rev-vdW-DF2 gives Cu2SnS3 [Cc] (remark: without LO-TO splitting) a highest zone-center phonon of 335 cm⁻¹.